Computed values

ZrNbO4 [P21/c] | r²SCAN (remark: has imaginary modes) | most negative phonon frequency -68 cm⁻¹
La2Cu2O2TeSe [No. 99] | r²SCAN (remark: has imaginary modes) | most negative phonon frequency -12 cm⁻¹ | maximum phonon frequency 526 cm⁻¹ | highest longitudinal-optic mode frequency at the Brillouin zone centre 526 cm⁻¹
Sr3Te2O9 [No. 194] | r²SCAN (remark: has imaginary modes) | most negative phonon frequency -126 cm⁻¹ | maximum phonon frequency 802 cm⁻¹
CuMgGe2O6 [No. 15] | r²SCAN (remark: has imaginary modes) | most negative phonon frequency -55 cm⁻¹ | maximum phonon frequency 880 cm⁻¹ | highest longitudinal-optic mode frequency at the Brillouin zone centre 861 cm⁻¹
Sr2ZnMoN4 [No. 59] | r²SCAN (remark: has imaginary modes) | most negative phonon frequency -42 cm⁻¹ | maximum phonon frequency 938 cm⁻¹ | highest longitudinal-optic mode frequency at the Brillouin zone centre 938 cm⁻¹
B2 HfPd | r²SCAN (remark: has imaginary modes) | most negative phonon frequency -46 cm⁻¹ | maximum phonon frequency 154 cm⁻¹
Mg3PN [No. 127] | r²SCAN (remark: has imaginary modes) | most negative phonon frequency -62 cm⁻¹ | maximum phonon frequency 652 cm⁻¹ | highest longitudinal-optic mode frequency at the Brillouin zone centre 652 cm⁻¹
Ba5Nb2O9(O2) [No. 15] | r²SCAN (remark: has imaginary modes) | most negative phonon frequency -17 cm⁻¹ | maximum phonon frequency 856 cm⁻¹
KCuThS3 [No. 63] | r²SCAN (remark: has imaginary modes) | most negative phonon frequency -10 cm⁻¹ | maximum phonon frequency 334 cm⁻¹
Ba2InAsSe5 [No. 36] | r²SCAN+rVV10 (remark: has imaginary modes) | most negative phonon frequency -105 cm⁻¹ | maximum phonon frequency 257 cm⁻¹ | highest longitudinal-optic mode frequency at the Brillouin zone centre 256 cm⁻¹
BiAlSe2 [No. 166] | r²SCAN+rVV10 (remark: has imaginary modes) | most negative phonon frequency -49 cm⁻¹ | maximum phonon frequency 377 cm⁻¹
gypsum (CaSO4·2H2O) | r²SCAN+rVV10 (remark: has imaginary modes) | most negative phonon frequency -103 cm⁻¹ | maximum phonon frequency 3716 cm⁻¹ | highest longitudinal-optic mode frequency at the Brillouin zone centre 3716 cm⁻¹
Sc2Au2Sn [No. 127] | r²SCAN (remark: has imaginary modes) | most negative phonon frequency -55 cm⁻¹ | maximum phonon frequency 247 cm⁻¹
LaGe3 [No. 166] | r²SCAN (remark: has imaginary modes) | most negative phonon frequency -49 cm⁻¹ | maximum phonon frequency 218 cm⁻¹
barium zirconium sulfide [No. 9] | r²SCAN+rVV10 (remark: has imaginary modes) | most negative phonon frequency -30 cm⁻¹ | maximum phonon frequency 372 cm⁻¹
Gd3(SeO3)4F [P63mc] | r²SCAN (remark: has imaginary modes) | most negative phonon frequency -12 cm⁻¹ | maximum phonon frequency 881 cm⁻¹ | highest longitudinal-optic mode frequency at the Brillouin zone centre 881 cm⁻¹